First-principles data

Q: What does TASK give for an O vacancy with 2 N in place of 2 O beside it near the interface of amorphous HfO2 on amorphous InGaZn4O7 (a-InGaZn4O7 side of interface 1, d = 0.6 Å) (remark: one site in one model; a metastable level in HSE06; the glass itself may hold the carrier; a nearby site is lower; a lower state of another sort isn't counted; includes a wider rearrangement of the stack; an unsure charge correction; the same calculation in HSE06 missed its lab check)?
A: The +5/+4 trap level above the valence band edge of amorphous InGaZn4O7 is 0.98 eV.